DFT results

Q: What does r2SCAN give for an extra In atom in hydrogenated amorphous silicon nitride (SiN:H) with 20% H (charge +1, mean over cells) (remark: the glass is a bond-switching model)?
A: The Bader charge of In at the transition state of migration is 0.79 e, the M_tot at the migration TS is 0 μ_B, the NN distance of In (migration transition state, TS) is 2.21 angstrom and the strain energy of the glass at the transition state of migration is 1.64 eV.